{"formula": "gaseous Zn(SH)2", "case": "name: bis(sulfanyl)zinc", "xc": "ωB97X-D3(BJ)", "zinc–sulfur distance (centre to ligand) [Å]": 2.156, "S–Zn–S interatomic angle [degrees]": 179}